{"compound": "Li2ZnSnTe4", "space_group": "No. 82", "method": "r2SCAN+rVV10", "bulk modulus B [GPa]": 29}
{"compound": "BNSO5F2", "space_group": "No. 1", "method": "rev-vdW-DF2", "ΔH_f [eV atom⁻¹]": -1.49}